PBEsol gives tetragonal YNbSi (space group I4/mmm, #139) (remark: without LO-TO splitting) a highest Γ-point phonon frequency of 300 cm⁻¹.
PET-OMat-S (machine-learned potential) predicts that orthorhombic MgZn<sub>2</sub>S<sub>2</sub>Se (space group Imm2, #44) (remark: without LO-TO splitting) has a highest Γ-point phonon frequency of 354 cm⁻¹.